Simulation summary

Within DFT (r2SCAN), Ru on Ba's site in rhombohedral BaTiO3 [R3m] (remark: this charge state isn't settled) is found to have a QTAIM charge of the Ru atom with the defect in the +6 charge state of 2.13 e.